DFT results

| Formula | Symmetry | Theory | Remark | Net magnetic moment [μB/atom] |
|---|---|---|---|---|
| Mo5Te7Se3 | Cm | r2SCAN+rVV10 | - | 0.00 |
| DyIrCuGe2 | P4/nmm, no. 129 | PBE | 4f moments left out | 0.00 |